Computed values

DFT (r2SCAN) gives BeV₂O₆ (C2/c) an E_form of -2.6 eV/atom.

DFT (r2SCAN) predicts that CaCO₃ (P2₁2₁2₁) has an E_form of -2.4 eV/atom. In the lab, CaCO3 (calcite, R-3c) shows a formation enthalpy of -1206.9 kJ/mol.